Computed values

Formula	Space group	System	Functional	Result
Sc₃N₂	R3̄m	-	vdW-DF-C09	N(E) within ~0.2 eV of EF 0.602 states/eV per atom
OsTlOCl₄	C2/m	+2% biaxial strain parallel to (100)	DFT (r2SCAN)	N(E) within ~0.2 eV of EF 0.474 states/eV per atom
MoVC	Cmmm	-	DFT (r2SCAN)	N(E) within ~0.2 eV of EF 0.703 states/eV per atom; orientationally averaged unscreened plasma frequency 4.401 eV; ρ × λ (directional average) 9.642 10⁻¹⁶ Ω m²
Sc2GeSe	R-3m	-	HSE12	N(E) within ~0.2 eV of EF 0.098 states/eV per atom
titanium trichloride (TiCl₃)	R3̄	at p = 3 GPa	TASK	N(E) within ~0.2 eV of EF 0.570 states/eV per atom; degree of spin polarisation around EF 100 %; highest spin moment of any atom 0.918 μ_B
Mg₃AgCu₂	P3̄m1	-	DFT (r2SCAN)	N(E) within ~0.2 eV of EF 0.292 states/eV per atom; orientationally averaged unscreened plasma frequency 8.552 eV; Drude ħω_p (ab-plane component) 8.594 eV; bare c-axis plasma frequency ωp,c 8.467 eV; ρ × λ (directional average) 8.686 10⁻¹⁶ Ω m²; in-plane ρλ product 8.605 10⁻¹⁶ Ω m²
zirconium monoxide (ZrO)	Fm3̄m	in the ZrC lattice	MS0	N(E) within ~0.2 eV of EF 0.528 states/eV per atom; Fermi velocity averaged over the Fermi surface 7.026 10⁵ m/s
GaGe5	P-3m1	-	HSE12	N(E) within ~0.2 eV of EF 0.411 states/eV per atom